r2SCAN meta-GGA predicts that HfZrRu₂ in Fm-3m, cubic has a unscreened plasma energy of free electrons of 4.19 eV, a lowest plasmon of 12.84 eV, a sunlight absorbed by an opaque piece of 46 %, a daylight through a 10 nm film of 22 % and a mean interband ε2 from 800 to 2500 nm of 28.
r2SCAN meta-GGA predicts that La₂PdPt in Amm2, orthorhombic has a unscreened plasma energy of free electrons of 4.96 eV, a least unscreened plasma energy over polarisations of 4.29 eV, a lowest plasmon of 11.10 eV, a sunlight absorbed by an opaque piece of 46 %, a daylight through a 10 nm film of 34 % and a width of hyperbolic range of 0.00 eV.
r2SCAN meta-GGA predicts that SrMg₂InSn₂ in P-3m1, trigonal has a unscreened plasma energy of free electrons of 4.22 eV, a least unscreened plasma energy over polarisations of 2.61 eV, a lowest plasmon of 11.61 eV, a plasmonic quality −ε1/ε2 at 633 nm of 0.16, a sunlight absorbed by an opaque piece of 37 % and a daylight through a 10 nm film of 15 %.
r2SCAN meta-GGA gives Sc₃Ir₄Al in Pmmm, orthorhombic a unscreened plasma energy of free electrons of 2.15 eV, a least unscreened plasma energy over polarisations of 1.51 eV, a lowest plasmon of 15.23 eV, a plasmonic quality −ε1/ε2 at 633 nm of 0.22, a sunlight absorbed by an opaque piece of 41 % and a daylight through a 10 nm film of 31 %.